crystal & space group & theory & ΔH$_f$ [eV atom⁻¹] \\
\hline
Li$_3$OF & No. 166 & r2SCAN & -2.43 \\
NaAuTe & Pmma & r2SCAN & -0.61 \\
Al$_7$Li$_5$H$_4$ & No. 166 & r2SCAN+rVV10 & -0.23 \\
Ta$_3$Ge$_2$ & No. 127 & r2SCAN & -0.32 \\
Ag$_5$PSe$_4$Cl$_2$ & No. 38 & r2SCAN+rVV10 & -0.33 \\
SnPbHg$_2$ & No. 123 & r2SCAN & 0.11 \\
LaH & P42/mmc & r2SCAN+rVV10 & -0.54 \\
HTeO2F & P212121 & r2SCAN+D4 & -1.36 \\
SnZr$_2$BaO$_6$ & No. 160 & r2SCAN & -3.11 \\
TiVB & P-62m & r2SCAN & -0.54 \\
ThPo$_2$O$_6$ & No. 71 & r2SCAN & -2.06 \\
AgLi$_2$P & No. 216 & HSE06 & -0.50 \\
Sn$_2$Cs$_{12}$Sb$_6$O & No. 164 & r2SCAN+rVV10 & -0.72 \\
Tl2CuNbSe4 & C2 & HSE06 & -0.65 \\
TcTiH & No. 123 & r2SCAN & -0.35 \\
CdNiLaH$_2$ & No. 194 & r2SCAN & -0.42 \\